DFT results

1. bare amorphous InGaZnO4, surface Zn atom (bonded to 3 O, and to C and Zn of the adsorbate; 1.4 Å below the adsorbate-free surface's top heavy atom) beside intact adsorbed ZnEt2, coverage 0.86 per nm²: r2SCAN ΔSCF on r2SCAN+rVV10 geometries (remark: its lab check passed, but had no case like this; one small patch, and a learned potential made the glass; at best metastable, as a reacted form is lower) Zn 2p3/2 binding energy shift relative to the substrate peak 0.23 eV, Zn 2p3/2 core-level shift excluding final-state screening, relative to the same line of the substrate 0.41 eV, final-state component of the Zn 2p3/2 CLS (referenced to the substrate line) -0.18 eV
2. dissociation of Mo(CO)3* into Mo(CO)2* and CO* on Mo/N-terminated β-Mo2N(001): harmonic transition-state theory on r2SCAN+rVV10//rev-vdW-DF2 (remark: the same calculation in rev-vdW-DF2 missed its lab check on barriers; the saddle has no imaginary mode on a rigid slab) log10 kf(200 °C) in s⁻¹ 10.2, log10 kf(300 °C) in s⁻¹ 10.6, log10 kf(400 °C) in s⁻¹ 11.0
3. Si(100) 2×1 with both atoms of every dimer bearing one Cl, etch step (*Si)2(*SiCl)Si• + BCl3(g) → (*Si)2(*SiCl)SiCl + BCl2(g) (the dangling bond taking Cl from BCl3), 1.18 nm² cell: r2SCAN+rVV10 (remark: this method missed its lab check on barriers; semilocal DFT tends to lower or remove radicals' barriers) barrier height measured from the adsorbed state 1.00 eV, transition-state energy vs. reactants at infinite separation 0.70 eV, reverse barrier from the adsorbed products 0.08 eV, overall activation energy with desorption included, taken as the largest climb from any state to a later one 1.15 eV
4. Be-doped InGaZnO4 (R3m, 25% of Zn sites substituted, 3.1×10²¹ cm⁻³), crystal with Ga and Zn in separate layers, periodic array of neutral dopants, at the undoped r2SCAN lattice, no spin-orbit coupling: DFT-r2SCAN (remark: not checked against measurements) electron–dopant coupling strength (RMS matrix element × cell volume, Δk = 1.12 Å⁻¹, 2.69 eV from the CB edge) 18 eV Å³
5. CuAu-I ordered In0.5Ga0.5As (space group P-4m2), arsenic-site vacancy (VAs), In and Ga in alternate (001) planes (the real alloy is mostly random), charge +1: DFT-r2SCAN (remark: such values missed their lab check, which had only other elements; one k-point can split like atoms by about 0.3 eV) mean initial-state In 3d binding energy shift of 2 atoms at 2.1 Å from the defect centre, relative to the pristine crystal 0.52 eV, mean initial-state Ga 2p binding energy shift of 2 atoms at 3.0 Å from the defect centre, relative to the pristine crystal 0.70 eV
6. cyclo[CCH2CH2CHCHCH2CHCH] adsorbed on Rh(211): rev-vdW-DF2 nearest-neighbour C_ads–Rh_surf distance 2.03 Å, maximum C–C bond distance in the adsorbate 1.54 Å
7. Al2O3 (space group R-3c), corundum-type structure, in shear on (11-20) along [1-100], other stresses relaxed: DFT-r2SCAN strain perpendicular to the slip plane at a shear strain of 1.4% 0.0 %, strain perpendicular to the slip plane at a shear strain of 3.5% 0.1 %, strain perpendicular to the slip plane at a shear strain of 7% 0.4 %, strain perpendicular to the slip plane at a shear strain of 10.5% 0.9 %, strain perpendicular to the slip plane at a shear strain of 14% 1.6 %
8. the gas-phase abstraction TiCl3 + H → TiCl2 + HCl: CCSD(T)//ωB97X-D3(BJ) (remark: the same calculation in ωB97M-V missed its lab check on transition metals' reaction enthalpies) ΔrH(298 K) 7.0 kJ mol⁻¹
9. the reaction CHNH* → HCN* + H* on Co/Si-terminated CoSi(100): harmonic transition-state theory on RPBE//rev-vdW-DF2 log10 kf(200 °C) in s⁻¹ -3.7, log10 kf(300 °C) in s⁻¹ -0.9, log10 kf(400 °C) in s⁻¹ 1.2, common logarithm of the rate constant of the back reaction in s⁻¹ per site, at 300 °C and unit coverages 2.7
10. amorphous multicomponent oxide with In, Ga and Zn cations in a mole ratio of 4:1:1, In atom (bonded to 6 O at 2.05 to 2.63 Å), defect-free, quenched sample 2: DFT-r2SCAN (remark: such values missed their lab check, which had only other elements; a learned potential made the glass) QCC C_Q for In-115 367 MHz, quadrupolar asymmetry parameter ηQ 0.48
11. RP Ba2TiO4, (001) film at 0% biaxial strain, space group Fmm2, the ideal Ruddlesden-Popper cell's axes a ≤ b: r2SCAN+rVV10 (remark: this method missed its lab check; functionals disagree on whether it's polar; the cell is polar, so this may be a frozen ferroelectric's response; r2SCAN+rVV10 missed a lab check of how strain shifts anatase's soft mode) frequency of the soft mode polarized along a 111 1/cm, soft-mode frequency (E ∥ b) 111 1/cm, wavenumber of the soft transverse optical phonon polarised along c 189 1/cm, soft-mode fraction of the ionic dielectric constant along a 0.62, relative contribution of the soft mode to the lattice dielectric constant along b 0.62, proportion of the ionic dielectric response along c arising from the soft phonon 0.49
12. gas-phase addition Mo((CH3)3CN)2(N(CH3)2)2 + NH3 → Mo((CH3)3CNH)((CH3)3CN)(N(CH3)2)2(NH2): r2SCAN-D4//ωB97X-D3(BJ) (remark: not checked against measurements) activation enthalpy ΔH‡ at 298 K for the singlet pathway from isolated reactants 89.2 kJ mol⁻¹
13. SrPdSi (space group P213), r2SCAN structure: LAK ρλ at constant λ 41.5 ×10⁻¹⁶ Ω m²
14. ligand-exchange pathway from MoOCl4 + SiH2Cl2 to MoH(O)Cl3 + SiHCl3 in the gas phase: ωB97X-D3(BJ) bond length r(Mo–Cl) (reactant 1, reacting bond) 2.27 Å, first-reactant Mayer bond order for the Mo–Cl bond that undergoes reaction 1.09, Hirshfeld partial charge on the Mo atom of the first reactant 0.82 e, R_Si–H (reacting bond in reactant 2) 1.47 Å, Si-H Mayer BO (reacting bond, reactant 2) 0.94, net atomic charge of Si in the second reactant from Hirshfeld analysis 0.35 e
15. gas-phase reaction ZnMe(NHtBu) → ZnMe(NH2) + Me2C=CH2: CCSD(T)//PBE0-D3(BJ) (remark: not checked against measurements) one-step enthalpic barrier at 298 K 269.6 kJ mol⁻¹
16. isolated sulfur adatom on an unsupported 2H-MoSe2 monolayer: r2SCAN+rVV10 stable charge state at midgap Fermi level 0.00 e
17. gas-phase dissociative electron attachment e⁻ + SnH2(OMe) → SnH2 + OCH3⁻: ωB97M-V//ωB97X-D3(BJ) (remark: not checked against measurements) thermochemical onset at 0 K 0.66 eV
18. electron-impact ion-pair formation from gas-phase WF3Cl giving WF3⁺ and Cl⁻: CCSD(T)//ωB97X-D3(BJ) (remark: not checked against measurements; a ground state's spin is unsure) thermochemical onset at 0 K 8.81 eV
19. 5-layer stack of WS2 in AbA BcB CaC AbA BaB stacking, sites lettered from the bottom, anions in capitals: r2SCAN+rVV10 (remark: not checked against measurements) average electrostatic potential at the atoms of layer 5 relative to those of layer 4 (layers numbered from the bottom) -7.5 mV, interlayer charge transfer (electrons moving from layer 4 up to layer 5) 0.05 ×10¹² cm⁻²
20. gaseous HfF4(NMe3)⁺, doublet, in loosely held pieces, cation of: tetrafluoro(trimethylamine)hafnium: ωB97X-D3(BJ) ZPE correction 3.492 eV
21. wurtzite AlN with Mg on 25% of the cation sites and Ta on 12.5% of the cation sites, (0001) film at -2% biaxial strain, one quasi-random Al30Mg12Ta6N48 cell: HSE06 on r2SCAN+rVV10 geometries (remark: this method missed its lab check) calculated band gap (counting any defect levels) 2.65 eV
22. bare NiSi(010), in the setting Pnma, whose b is the shortest axis, surface Ni atom (bonded to 6 Si, and to Zn of the adsorbate; 1.4 Å below the adsorbate-free surface's top heavy atom) beside reacted ZnEt2 (split into C2H5Zn (on Ni and Si) and C2H5 (on Si)), coverage 0.44 per nm²: r2SCAN ΔSCF on r2SCAN+rVV10 geometries (remark: its lab check passed, but had no case like this; the thin slab distorts; the surface is metastable, as it has a lower form; other products may be lower) Ni 2p3/2 binding energy shift relative to the substrate peak -0.30 eV, Ni 2p3/2 core-level shift excluding final-state screening, relative to the same line of the substrate -0.24 eV, final-state component of the Ni 2p3/2 CLS (referenced to the substrate line) -0.06 eV
23. Cu2O(100) with 5.6×10¹⁴ cm⁻² bridging OH (copper native oxide model), reaction O-H* + Hf(OiPr)4 → O-Hf(OiPr)3* + iPrOH (Hf(OiPr)4 = tetraisopropoxohafnium), 1.43 nm² cell, gas at 10 Pa: transition-state theory on r2SCAN+rVV10 (remark: this method missed its lab check on sticking probabilities; crowded by its periodic images) log10 of the backward rate constant (s⁻¹) at 250 °C 10.8, log10 of the reaction probability at 250 °C 0.0
24. bare wurtzite ZnO(10-10), reaction Zn* + NbCl5(g) → [1 Nb in Zn's place, with 3 Cl adsorbed]* + ZnCl2(g) at a top Zn atom (originally bonded to 3 O), 1.34 nm² cell: rev-vdW-DF2//r2SCAN+rVV10 (remark: not checked against measurements) calculated reaction energy of the conversion reaction -3.65 eV